We ran r2SCAN on a Ta interstitial in zinc-blende ZnS (space group F-43m) and found that its nearest-neighbour distance dNN of Ta (neighbour: S), charge +5 is 2.26 Å, its nearest-neighbour distance dNN of Ta (neighbour: S), charge +4 is 2.32 Å, its nearest-neighbour distance dNN of Ta (neighbour: S), charge +3 is 2.56 Å, its nearest-neighbour distance dNN of Ta (neighbour: Zn), charge +2 is 2.64 Å, its nearest-neighbour distance dNN of Ta (neighbour: Zn), charge +1 is 2.45 Å and its nearest-neighbour distance dNN of Ta (neighbour: S), charge -1 is 2.42 Å.

We ran TASK on Cl interstitial close to the Si(001)/Si4O5N2 interface (depth 0.1 Å in Si (interface 2), bonded to 1 Si in charge state +1 and to 1 Si in charge state -1) (remark: one site in one model; includes a wider rearrangement of the stack; the defect moves or rebonds away from this site; not converged with the cell's size; the same calculation in HSE06 missed its lab check) and found that its (+1/-1) charge transition level above the Si VBM is 0.36 eV.

We ran ωB97M-V//ωB97X-D3(BJ) on the reactant complex (RC) for the abstraction Ga(C2H5)3(g) + O(g) → Ga(CH3CH)(C2H5)2(g) + OH(g) (triplet spin state) (remark: not checked against measurements) and found that its ΔH_298 with respect to the isolated reactants is -145.9 kJ mol⁻¹.

We ran r2SCAN on Zn hopping between interstitial positions in gallium(III) phosphide (path: the lowest for long-range travel, charge 0) (remark: not checked against measurements) and found that its barrier height for migration is 1.09 eV.